| compound | system | theory | kinetic energy of the Ge along the normal (at 10.19 fs) [eV] | kinetic energy of the Ge along the normal (at 21.73 fs) [eV] | kinetic energy of the Ge along the normal (at 34.34 fs) [eV] | kinetic energy of the Ge along the normal (at 45.49 fs) [eV] | kinetic energy of the Ge along the normal (at 59.56 fs) [eV] | kinetic energy of the Ge along the normal (at 74.88 fs) [eV] |
|---|---|---|---|---|---|---|---|---|
| Si$_{0.5}$Ge$_{0.5}$(100)-p(2×2) (clean, buckled dimers) | recoil ejection of Ge from the surface, kick along the outward normal to the Ge atom, which has 3 Ge-Ge and 1 Ge-Si bonds to the surface and lies 1.50 Å below the highest atom, 1.22 nm² cell at 0 K, one trajectory after a recoil of 9.73 eV | r2SCAN molecular dynamics | 8.91 | 7.25 | 5.98 | 5.34 | 4.63 | 3.71 |